Calculated properties

formula & space group & method & mean atomic volume [Å^3/atom] \\
\hline
Ga2SbBi & P-4m2 & DFT-PBEsol & 30.1 \\